{"formula": "diamond cubic Si", "sg": "Fd-3m", "case": "C on Si's site next to interstitial N, in its lowest form at each charge", "xc": "HSE06", "remark": "a charge isn't stable at this strain", "strain-induced change in formation energy of the defect in charge state -1 with the Fermi level at the valence band maximum, most favourable orientation, (001) biaxial strain of -2% [meV]": -380, "strain-induced change in formation energy of the defect in charge state -1 with the Fermi level at the valence band maximum, most favourable orientation, (001) biaxial strain of +2% [meV]": 28}